| formula | space group | case | method | remark | result |
|---|---|---|---|---|---|
| alpha-NaAlH4 | - | CB electrons | r²SCAN+SOC | - | Seebeck coefficient at 900 K (doping 1e+18 per cm³) -724 μV/K; Seebeck coefficient at 900 K (doping 1e+19 per cm³) -526 μV/K; Seebeck coefficient at 900 K (doping 1e+20 per cm³) -336 μV/K; Seebeck coefficient at 900 K (doping 1e+21 per cm³) -174 μV/K |
| LaTeF | P63/mmc | CB electrons | r²SCAN+SOC | - | Seebeck coefficient at 900 K (doping 1e+18 per cm³) -512 μV/K; Seebeck coefficient at 900 K (doping 1e+19 per cm³) -322 μV/K; Seebeck coefficient at 900 K (doping 1e+20 per cm³) -152 μV/K |
| AgPdRhO4 | Imma | mobile holes (h⁺) | r²SCAN+SOC | The undoped crystal's own electrons and holes change the coefficient by 10 μV/K or more up to 10¹⁸ per cm³ at 300 K, up to 10²⁰ at 600 K and up to 10²¹ at 900 K, and the second set's often at heavier doping and lower temperature too. Those values, of which some even have their sign reversed, hang on the gap, and on giving electrons and holes the same relaxation time. r2SCAN usually makes a gap too narrow. HSE06 gives these bands a gap of 1.21 eV | Seebeck coefficient at 900 K (doping 1e+18 per cm³) -137 μV/K; Seebeck coefficient at 900 K (doping 1e+19 per cm³) -129 μV/K; Seebeck coefficient at 900 K (doping 1e+20 per cm³) -30 μV/K; Seebeck coefficient at 900 K (doping 1e+21 per cm³) 208 μV/K |
| MgCN2 | P63/mmc | CB electrons | HSE06+SOC | - | Seebeck coefficient at 900 K (doping 1e+18 per cm³) -723 μV/K; Seebeck coefficient at 900 K (doping 1e+19 per cm³) -525 μV/K; Seebeck coefficient at 900 K (doping 1e+20 per cm³) -329 μV/K; Seebeck coefficient at 900 K (doping 1e+21 per cm³) -152 μV/K |
| 3R-MoSe2 | R3m | CB electrons | r²SCAN+SOC | The undoped crystal's own electrons and holes change the coefficient by 10 μV/K or more up to 10¹⁸ per cm³ at 900 K, and the second set's often at heavier doping and lower temperature too. Those values hang on the gap, and on giving electrons and holes the same relaxation time. r2SCAN usually makes a gap too narrow. HSE06 gives these bands a gap of 1.37 eV | Seebeck coefficient at 900 K (doping 1e+18 per cm³) -578 μV/K; Seebeck coefficient at 900 K (doping 1e+19 per cm³) -573 μV/K; Seebeck coefficient at 900 K (doping 1e+20 per cm³) -380 μV/K; Seebeck coefficient at 900 K (doping 1e+21 per cm³) -192 μV/K |
| NaHgPO4 | Cmcm | CB electrons | r²SCAN+SOC | - | Seebeck coefficient at 900 K (doping 1e+18 per cm³) -532 μV/K; Seebeck coefficient at 900 K (doping 1e+19 per cm³) -336 μV/K; Seebeck coefficient at 900 K (doping 1e+20 per cm³) -154 μV/K |
| ZnS2O7 | P-1 | mobile holes (h⁺) | r²SCAN+SOC | The holes are so heavy that they may hop rather than move in bands, which the calculation assumes | Seebeck coefficient at 900 K (doping 1e+18 per cm³) 808 μV/K; Seebeck coefficient at 900 K (doping 1e+19 per cm³) 610 μV/K; Seebeck coefficient at 900 K (doping 1e+20 per cm³) 412 μV/K; Seebeck coefficient at 900 K (doping 1e+21 per cm³) 212 μV/K |
| DyRh3C | Pm-3m | CB electrons | DFT-HSE06 | - | Seebeck coefficient at 900 K (doping 1e+18 per cm³) -6 μV/K; Seebeck coefficient at 900 K (doping 1e+19 per cm³) -6 μV/K; Seebeck coefficient at 900 K (doping 1e+20 per cm³) -9 μV/K; Seebeck coefficient at 900 K (doping 1e+21 per cm³) -22 μV/K |
| AsTeSe3 | P21/m | CB electrons | r²SCAN+SOC | The undoped crystal's own electrons and holes change the coefficient by 10 μV/K or more up to 10²¹ per cm³ at 300 K, up to 10²¹ at 600 K and up to 10²¹ at 900 K, and the second set's often at heavier doping and lower temperature too. Those values, of which some even have their sign reversed, hang on the overlap, and on giving electrons and holes the same relaxation time. r2SCAN can close a real gap. HSE06 gives these bands no gap | Seebeck coefficient at 900 K (doping 1e+18 per cm³) 2 μV/K; Seebeck coefficient at 900 K (doping 1e+19 per cm³) 2 μV/K; Seebeck coefficient at 900 K (doping 1e+20 per cm³) 2 μV/K; Seebeck coefficient at 900 K (doping 1e+21 per cm³) 4 μV/K |
| alpha-AuSe | C2/m | CB electrons | r²SCAN+SOC | The undoped crystal's own electrons and holes change the coefficient by 10 μV/K or more up to 10²⁰ per cm³ at 300 K, up to 10²¹ at 600 K and up to 10²¹ at 900 K, and the second set's often at heavier doping and lower temperature too. Those values hang on the overlap, and on giving electrons and holes the same relaxation time. r2SCAN can close a real gap. HSE06 gives these bands no gap | Seebeck coefficient at 900 K (doping 1e+18 per cm³) -21 μV/K; Seebeck coefficient at 900 K (doping 1e+19 per cm³) -21 μV/K; Seebeck coefficient at 900 K (doping 1e+20 per cm³) -23 μV/K; Seebeck coefficient at 900 K (doping 1e+21 per cm³) -41 μV/K |
| PON | I212121 | holes | r²SCAN+SOC | - | Seebeck coefficient at 900 K (doping 1e+18 per cm³) 751 μV/K; Seebeck coefficient at 900 K (doping 1e+19 per cm³) 553 μV/K; Seebeck coefficient at 900 K (doping 1e+20 per cm³) 356 μV/K; Seebeck coefficient at 900 K (doping 1e+21 per cm³) 176 μV/K |
| La11Y5O24 | C2 | mobile holes (h⁺) | HSE06+SOC | - | Seebeck coefficient at 900 K (doping 1e+18 per cm³) 775 μV/K; Seebeck coefficient at 900 K (doping 1e+19 per cm³) 577 μV/K; Seebeck coefficient at 900 K (doping 1e+20 per cm³) 380 μV/K; Seebeck coefficient at 900 K (doping 1e+21 per cm³) 193 μV/K |
| LaScO3 | R-3c | mobile holes (h⁺) | HSE06+SOC | - | Seebeck coefficient at 900 K (doping 1e+18 per cm³) 812 μV/K; Seebeck coefficient at 900 K (doping 1e+19 per cm³) 614 μV/K; Seebeck coefficient at 900 K (doping 1e+20 per cm³) 421 μV/K; Seebeck coefficient at 900 K (doping 1e+21 per cm³) 254 μV/K |
| defect chalcopyrite HgGa2Se4 | I-4 | holes | HSE06+SOC | - | Seebeck coefficient at 900 K (doping 1e+18 per cm³) 691 μV/K; Seebeck coefficient at 900 K (doping 1e+19 per cm³) 494 μV/K; Seebeck coefficient at 900 K (doping 1e+20 per cm³) 306 μV/K; Seebeck coefficient at 900 K (doping 1e+21 per cm³) 148 μV/K |
| Na2PdF4 | P21/c | mobile holes (h⁺) | HSE06+SOC | - | Seebeck coefficient at 900 K (doping 1e+18 per cm³) 802 μV/K; Seebeck coefficient at 900 K (doping 1e+19 per cm³) 603 μV/K; Seebeck coefficient at 900 K (doping 1e+20 per cm³) 404 μV/K; Seebeck coefficient at 900 K (doping 1e+21 per cm³) 202 μV/K |
| Sr3Ti2O5F4 | I4/mmm | CB electrons | r²SCAN+SOC | - | Seebeck coefficient at 900 K (doping 1e+18 per cm³) -746 μV/K; Seebeck coefficient at 900 K (doping 1e+19 per cm³) -549 μV/K; Seebeck coefficient at 900 K (doping 1e+20 per cm³) -357 μV/K; Seebeck coefficient at 900 K (doping 1e+21 per cm³) -192 μV/K |
| Cd5(BO3)3F | Cm | CB electrons | r²SCAN+SOC | - | Seebeck coefficient at 900 K (doping 1e+18 per cm³) -516 μV/K; Seebeck coefficient at 900 K (doping 1e+19 per cm³) -320 μV/K; Seebeck coefficient at 900 K (doping 1e+20 per cm³) -141 μV/K |
| SbO(PO4) | C2/c | CB electrons | r²SCAN+SOC | - | Seebeck coefficient at 900 K (doping 1e+18 per cm³) -581 μV/K; Seebeck coefficient at 900 K (doping 1e+19 per cm³) -383 μV/K; Seebeck coefficient at 900 K (doping 1e+20 per cm³) -196 μV/K; Seebeck coefficient at 900 K (doping 1e+21 per cm³) -65 μV/K |
| BaGeSi3O9 | P-6c2 | mobile holes (h⁺) | r²SCAN+SOC | - | Seebeck coefficient at 900 K (doping 1e+18 per cm³) 796 μV/K; Seebeck coefficient at 900 K (doping 1e+19 per cm³) 598 μV/K; Seebeck coefficient at 900 K (doping 1e+20 per cm³) 400 μV/K; Seebeck coefficient at 900 K (doping 1e+21 per cm³) 203 μV/K |
| NASICON-type KSn2(PO4)3 | - | mobile holes (h⁺) | r²SCAN+SOC | The holes are so heavy that they may hop rather than move in bands, which the calculation assumes | Seebeck coefficient at 900 K (doping 1e+18 per cm³) 872 μV/K; Seebeck coefficient at 900 K (doping 1e+19 per cm³) 674 μV/K; Seebeck coefficient at 900 K (doping 1e+20 per cm³) 476 μV/K; Seebeck coefficient at 900 K (doping 1e+21 per cm³) 279 μV/K |
| defect chalcopyrite CdGa2Te4 | I-4 | electrons | HSE06+SOC | - | Seebeck coefficient at 900 K (doping 1e+18 per cm³) -644 μV/K; Seebeck coefficient at 900 K (doping 1e+19 per cm³) -447 μV/K; Seebeck coefficient at 900 K (doping 1e+20 per cm³) -260 μV/K; Seebeck coefficient at 900 K (doping 1e+21 per cm³) -116 μV/K |
| perovskite CaZrS3 | Pnma | mobile holes (h⁺) | r²SCAN+SOC | - | Seebeck coefficient at 900 K (doping 1e+18 per cm³) 666 μV/K; Seebeck coefficient at 900 K (doping 1e+19 per cm³) 470 μV/K; Seebeck coefficient at 900 K (doping 1e+20 per cm³) 284 μV/K; Seebeck coefficient at 900 K (doping 1e+21 per cm³) 142 μV/K |
| GeSbS | Pnna | mobile holes (h⁺) | r²SCAN+SOC | - | Seebeck coefficient at 900 K (doping 1e+18 per cm³) 776 μV/K; Seebeck coefficient at 900 K (doping 1e+19 per cm³) 580 μV/K; Seebeck coefficient at 900 K (doping 1e+20 per cm³) 382 μV/K; Seebeck coefficient at 900 K (doping 1e+21 per cm³) 185 μV/K |
| BaSr(SeO3)2 | R-3 | holes | HSE06+SOC | - | Seebeck coefficient at 900 K (doping 1e+18 per cm³) 752 μV/K; Seebeck coefficient at 900 K (doping 1e+19 per cm³) 554 μV/K; Seebeck coefficient at 900 K (doping 1e+20 per cm³) 356 μV/K; Seebeck coefficient at 900 K (doping 1e+21 per cm³) 164 μV/K |